At the PBEsol on HSE06 geometries level, a C dangling bond (backed by three Si, a C adatom over a second-layer C) with N in place of the C (charge 0; 0.3 Å into the amorphous SiO2 from the interface at the Si face (0001) of 4H-SiC; nearest its centre are N at 0.0 Å, Si at 1.8 Å and Si at 1.8 Å) in a stack of SiO2 on 4H-SiC(0001) and (000-1) (remark: atoms' shifts narrowly missed their lab check; one small model of the interface; atoms move off their sites) shows a defect-induced Si 2p BE shift in the initial-state approximation (one atom, 3.8 Å from the defect center) of -0.21 eV.
According to PBEsol on HSE06 geometries, a Si dangling bond (backed by three Si, a model of the Pb1 centre) with added O (charge +1; 0.5 Å into the Si from the interface; nearest its centre are O at 0.8 Å, Si at 0.8 Å and Si at 2.4 Å) in a stack of Si4O5N2 on Si(001) (remark: atoms' shifts narrowly missed their lab check; one small model of the interface) has a defect-induced Si 2p BE shift in the initial-state approximation (one atom, 3.9 Å from the defect center) of 1.06 eV, a defect-induced O 1s XPS binding energy shift in the initial-state approximation for the one atom of the lower-valued of 2 types located 4.0 Å from the center of the defect of 0.24 eV, a defect-induced chemical shift of the oxygen 1s binding energy (initial state, one atom, higher-valued of 2 environments at 4.0 Å from the defect centre) of 0.32 eV, a defect-induced O 1s BE shift in the initial-state approximation (one atom, 4.1 Å from the defect center) of 0.42 eV, a defect-induced O 1s BE shift in the initial-state approximation (one atom, 4.2 Å from the defect center) of 0.33 eV and a defect-induced Si 2p BE shift in the initial-state approximation (one atom, 4.4 Å from the defect center) of 0.33 eV.
According to PBEsol on HSE06 geometries, interstitial H (charge 0; spin moment 1 μB; 1.4 Å into the amorphous SiO2 from the Si0.75Ge0.25/SiO2 interface at the channel's upper face; nearest its centre are H at 0.0 Å, Si at 1.5 Å and O at 2.5 Å) in a stack of Si0.75Ge0.25(001) channel strained to Si with HfO2/SiO2 as gate dielectric (remark: atoms' shifts narrowly missed their lab check; one small model of the interface; the alloy is an ordered stand-in) has a defect-induced Si 2p BE shift in the initial-state approximation (one atom, 1.5 Å from the defect center) of -0.13 eV, an initial-state ΔBE(O 1s) due to the defect (avg. of 2 atoms, 2.5 Å from defect center) of -0.03 eV, a defect-induced Si 2p BE shift in the initial-state approximation (one atom, 3.0 Å from the defect center) of -0.06 eV, a defect-induced Ge 2p BE shift in the initial-state approximation (one atom, 3.1 Å from the defect center) of 0.03 eV, a defect-induced O 1s BE shift in the initial-state approximation (one atom, 3.2 Å from the defect center) of 0.01 eV and a defect-induced Si 2p BE shift in the initial-state approximation (one atom, 3.5 Å from the defect center) of 0.00 eV.